Computed values

r²SCAN+rVV10 gives orthorhombic TeO$_3$ (space group Pnma) a magnetization M of 0.00 μB per atom.
DFT-r2SCAN predicts that triclinic Hf$_4$Zr$_2$O$_{11}$ (space group P-1) has a magnetization M of 0.00 μB per atom.
DFT-r2SCAN predicts that cubic Ti$_4$Tc$_2$O (space group Fd-3m) has a magnetization M of 0.00 μB per atom.
DFT-r2SCAN gives B2 NiBe a magnetization M of 0.00 μB per atom.
DFT-r2SCAN gives tetragonal MgPd$_2$ (space group I4/mmm) a magnetization M of 0.00 μB per atom.
DFT-r2SCAN gives LiPt2AlO6 (space group R3) a magnetization M of 0.00 μB per atom.
DFT-r2SCAN gives trigonal Sr$_2$La$_{10}$Ga$_{10}$HfSiO$_{36}$ (space group P3) a magnetization M of 0.00 μB per atom.
DFT-r2SCAN gives tetragonal ZnSbP (space group P4$_1$2$_1$2) a magnetization M of 0.00 μB per atom.
DFT-r2SCAN gives tetragonal LaCo$_{11}$Al$_2$ (space group I-42m) a magnetization M of 1.22 μB per atom.
r²SCAN+rVV10 gives hexagonal ZrCuSn (space group P6$_3$mc) a magnetization M of 0.00 μB per atom.
DFT-r2SCAN gives rhombohedral CaTi$_3$N$_4$ (space group R-3m) a magnetization M of 0.00 μB per atom.
DFT-r2SCAN gives rhombohedral ordered Ge$_{0.125}$Si$_{0.875}$N$_2$ (space group R-3) a magnetization M of 0.00 μB per atom.